Simulation summary

low-density amorphous InGaZnO4 (4.75 g/cm³), O atom (bonded to 2 Ga and 1 Zn; 3.34 Å from the defect) at interstitial H (charge -1; as a hydroxyl; nearest metals Ga at 2.4 Å, Zn at 2.7 Å, In at 2.7 Å, In at 2.9 Å and Ga at 2.9 Å) by r²SCAN (remark: not checked against measurements; a learned potential made the glass; it may ionize in a larger cell; metals trap two of the electrons, and in HSE06 such forms are almost never as stable as charge +1; without the cell's charged background, about 0.2 eV higher per unit of positive charge; with the core hole its sign may differ) => initial-state chemical shift of the O 1s binding energy from its mean in the defect-free film 0.12 eV, initial-state O 1s core-level binding energy shift relative to the same atom in the defect-free structure -0.02 eV